Simulation summary

compound; space group; case; theory; remark; result
Rb2Nb5O8; P4/mmm; (001) surface; DFT-r2SCAN; -; work function φ 2.0 eV
Hf2Zr3TaC3N3; P2/m, #10; hydrogen interstitial (H(i)); DFT-r2SCAN; in a cell of 24 atoms; "binding energy of a single interstitial H atom -1.59 eV; change in cell volume induced by one extra hydrogen atom 2.8 Å3"
Cs8PdI6; I4/mmm, #139; -; DFT-HSE06; -; "calculated smallest direct band-gap energy E_g,dir 1.43 eV; calculated band gap including spin-orbit coupling 1.41 eV"
GaTi3O8; P-1, #2; -; r2SCAN+U; -; E_f -2.8 eV atom⁻¹